According to DFT-HSE06, Ga₃Pd₂RhLa₃ [No. 189] has a computed energy gap of 0.00 eV.